{"formula": "SrAgFe2Cl8", "sg": "C2/m", "xc": "r2SCAN+U+rVV10", "electron density of states mass [m_e]": 20, "effective density of conduction states at 300 K [per cm³]": 2.2e+21, "distance to the next conduction band of its spin [eV]": 0.04, "hole mass [m_e]": 13, "hole density of states mass [m_e]": 10, "effective density of valence states at 300 K [per cm³]": 8.2e+20}
{"formula": "Cs3B6H12S4Br", "sg": "P6_3mc", "xc": "DFT-r2SCAN", "electron density of states mass [m_e]": 6.1, "effective density of conduction states at 300 K [per cm³]": 3.8e+20, "distance to the next conduction band [eV]": 0.00, "hole mass [m_e]": 14, "hole density of states mass [m_e]": 13, "effective density of valence states at 300 K [per cm³]": 1.2e+21}
{"formula": "KLaP2Se6", "sg": "P2_1/c", "xc": "r2SCAN+rVV10", "electron density of states mass [m_e]": 3.4, "effective density of conduction states at 300 K [per cm³]": 1.6e+20, "distance to the next conduction band [eV]": 0.00, "hole mass [m_e]": 2.6, "hole density of states mass [m_e]": 3.1, "effective density of valence states at 300 K [per cm³]": 1.3e+20}
{"formula": "Dy2Tc2O7", "sg": "Fd-3m", "xc": "DFT-r2SCAN", "electron density of states mass [m_e]": 6.8, "effective density of conduction states at 300 K [per cm³]": 4.5e+20, "distance to the next conduction band of its spin [eV]": 0.00, "hole mass [m_e]": 4.3, "hole density of states mass [m_e]": 4.3, "effective density of valence states at 300 K [per cm³]": 2.2e+20}
{"formula": "Ca(OH)F", "sg": "Pmn2_1", "xc": "DFT-r2SCAN", "electron density of states mass [m_e]": 0.54, "effective density of conduction states at 300 K [per cm³]": 9.9e+18, "distance to the next conduction band [eV]": 1.67, "hole mass [m_e]": 5.5, "hole density of states mass [m_e]": 7.6, "effective density of valence states at 300 K [per cm³]": 5.2e+20}
{"formula": "Eu2PdH4", "sg": "Pnma", "xc": "DFT-r2SCAN", "electron density of states mass [m_e]": 1.3, "effective density of conduction states at 300 K [per cm³]": 3.8e+19, "distance to the next conduction band of its spin [eV]": 0.00, "distance to the conduction bottom of the other spin [eV]": 0.55, "hole mass [m_e]": 6.1, "hole density of states mass [m_e]": 4.4}
{"formula": "Ba4GeAs4", "sg": "P4_2/nmc", "xc": "r2SCAN+rVV10", "electron density of states mass [m_e]": 0.95, "effective density of conduction states at 300 K [per cm³]": 2.3e+19, "distance to the next conduction band [eV]": 0.32, "hole mass [m_e]": 0.87, "hole density of states mass [m_e]": 1.5, "effective density of valence states at 300 K [per cm³]": 4.7e+19}
{"formula": "Mg2MnNpO8", "sg": "Cmmm", "xc": "DFT-r2SCAN", "electron density of states mass [m_e]": 4.7, "effective density of conduction states at 300 K [per cm³]": 2.5e+20, "distance to the next conduction band of its spin [eV]": 0.05, "distance to the conduction bottom of the other spin [eV]": 0.22, "hole mass [m_e]": 4.2, "hole density of states mass [m_e]": 3.8}
{"formula": "C9H10N4O2", "sg": "P-1", "xc": "r2SCAN+rVV10", "electron density of states mass [m_e]": 4.4, "effective density of conduction states at 300 K [per cm³]": 2.3e+20, "distance to the next conduction band [eV]": 0.01, "hole mass [m_e]": 4.9, "hole density of states mass [m_e]": 6.1, "effective density of valence states at 300 K [per cm³]": 3.8e+20}
{"formula": "GaCrVO6", "sg": "P4_2nm", "xc": "r2SCAN+U", "electron density of states mass [m_e]": 4.2, "effective density of conduction states at 300 K [per cm³]": 2.2e+20, "distance to the next conduction band of its spin [eV]": 0.00, "distance to the conduction bottom of the other spin [eV]": 0.78, "hole mass [m_e]": 1.6, "hole density of states mass [m_e]": 1.5}
{"formula": "RbPbAs", "sg": "P6_3mc", "xc": "r2SCAN+rVV10", "electron density of states mass [m_e]": 0.32, "effective density of conduction states at 300 K [per cm³]": 4.6e+18, "distance to the next conduction band [eV]": 0.23, "hole mass [m_e]": 0.45, "hole density of states mass [m_e]": 1.5, "effective density of valence states at 300 K [per cm³]": 4.5e+19}
{"formula": "SrCr2O4", "sg": "P2_1/m", "xc": "r2SCAN+U", "electron density of states mass [m_e]": 3.0, "effective density of conduction states at 300 K [per cm³]": 1.3e+20, "distance to the next conduction band of its spin [eV]": 0.12, "hole mass [m_e]": 4.5, "hole density of states mass [m_e]": 5.3, "effective density of valence states at 300 K [per cm³]": 3.1e+20}
{"formula": "RbLiAl2Cl8", "sg": "R-3", "xc": "r2SCAN+rVV10", "electron density of states mass [m_e]": 0.44, "effective density of conduction states at 300 K [per cm³]": 7.3e+18, "distance to the next conduction band [eV]": 1.05, "hole mass [m_e]": 8.7, "hole density of states mass [m_e]": 19, "effective density of valence states at 300 K [per cm³]": 2.1e+21}
{"formula": "ZnBeS2", "sg": "Pmn21", "xc": "DFT-r2SCAN", "electron density of states mass [m_e]": 0.45, "effective density of conduction states at 300 K [per cm³]": 7.7e+18, "distance to the next conduction band [eV]": 0.61, "hole mass [m_e]": 0.70, "hole density of states mass [m_e]": 2.0, "effective density of valence states at 300 K [per cm³]": 7.2e+19}
{"formula": "La3SbO7", "sg": "P-1", "xc": "DFT-r2SCAN", "electron density of states mass [m_e]": 1.0, "effective density of conduction states at 300 K [per cm³]": 2.7e+19, "distance to the next conduction band [eV]": 0.77, "hole mass [m_e]": 4.6, "hole density of states mass [m_e]": 5.7, "effective density of valence states at 300 K [per cm³]": 3.4e+20}
{"formula": "LiCaRhF6", "sg": "P-31c", "xc": "DFT-r2SCAN", "electron density of states mass [m_e]": 27, "effective density of conduction states at 300 K [per cm³]": 3.6e+21, "distance to the next conduction band [eV]": 0.00, "hole mass [m_e]": 47, "distance to the next valence band [eV]": 0.00}
{"formula": "Rb2Ge4O7", "sg": "P-3m1", "xc": "DFT-r2SCAN", "electron density of states mass [m_e]": 1.5, "effective density of conduction states at 300 K [per cm³]": 4.6e+19, "distance to the next conduction band [eV]": 0.56, "hole mass [m_e]": 3.5, "hole density of states mass [m_e]": 9.1, "effective density of valence states at 300 K [per cm³]": 6.9e+20}
{"formula": "C11H5AuCl2F5N", "sg": "P-1", "xc": "r2SCAN+rVV10", "electron density of states mass [m_e]": 2.8, "effective density of conduction states at 300 K [per cm³]": 1.2e+20, "distance to the next conduction band [eV]": 0.01, "hole mass [m_e]": 3.8, "hole density of states mass [m_e]": 4.6, "effective density of valence states at 300 K [per cm³]": 2.4e+20}
{"formula": "Ba2ZnS3", "sg": "Pnma", "xc": "r2SCAN+rVV10", "electron density of states mass [m_e]": 0.52, "effective density of conduction states at 300 K [per cm³]": 9.4e+18, "distance to the next conduction band [eV]": 0.10, "hole mass [m_e]": 1.3, "hole density of states mass [m_e]": 1.7, "effective density of valence states at 300 K [per cm³]": 5.4e+19}
{"formula": "SrSiO3", "sg": "P-1", "xc": "DFT-r2SCAN", "electron density of states mass [m_e]": 0.49, "effective density of conduction states at 300 K [per cm³]": 8.5e+18, "distance to the next conduction band [eV]": 1.20, "hole mass [m_e]": 3.4, "hole density of states mass [m_e]": 7.1, "effective density of valence states at 300 K [per cm³]": 4.7e+20}
{"formula": "RbSrAlF6", "sg": "Imma", "xc": "DFT-r2SCAN", "electron density of states mass [m_e]": 0.54, "effective density of conduction states at 300 K [per cm³]": 1e+19, "distance to the next conduction band [eV]": 2.14, "hole mass [m_e]": 11, "hole density of states mass [m_e]": 20, "effective density of valence states at 300 K [per cm³]": 2.2e+21}
{"formula": "YMgInTe3", "sg": "Cmcm", "xc": "r2SCAN+rVV10", "electron density of states mass [m_e]": 2.3, "effective density of conduction states at 300 K [per cm³]": 8.6e+19, "distance to the next conduction band [eV]": 0.00, "hole mass [m_e]": 0.61, "hole density of states mass [m_e]": 1.2, "effective density of valence states at 300 K [per cm³]": 3.1e+19}
{"formula": "RbLiUCl5", "sg": "C2/c", "xc": "r2SCAN+U", "electron density of states mass [m_e]": 8.4, "effective density of conduction states at 300 K [per cm³]": 6.1e+20, "distance to the next conduction band of its spin [eV]": 0.00, "distance to the conduction bottom of the other spin [eV]": 0.48, "hole mass [m_e]": 24, "hole density of states mass [m_e]": 11}
{"formula": "BaCo3(P2O7)2", "sg": "P2_1/c", "xc": "r2SCAN+U", "electron density of states mass [m_e]": 26, "effective density of conduction states at 300 K [per cm³]": 3.3e+21, "distance to the next conduction band of its spin [eV]": 0.01, "hole mass [m_e]": 12, "hole density of states mass [m_e]": 7.5, "effective density of valence states at 300 K [per cm³]": 5.1e+20}